[LDA] Ag1 Au2 Cu1 Ge8 P8 in P2 (remark: doubtful: it includes the strain energy of another functional's geometry): alloy formation enthalpy from the P2/c parent compounds AuAgGe4P4 and AuCuGe4P4 = 0.809 meV atom⁻¹